Computed values

1. one HF molecule on free-standing graphene with a trivacancy, in its physisorption well: r2SCAN+rVV10 (remark: the molecule can also react with the sheet) d(COM–sheet mid-plane) 2.60 Å, in-plane distance from the molecule's centre of mass to the defect centre 0.68 Å, angle between the line from the molecule's F to its H and the normal that points away from the sheet 144 degrees, net molecular charge (Bader) -0.04 e, minimum molecule–sheet distance d(H_mol–C_sheet) 2.21 Å, intramolecular F–H distance 0.939 Å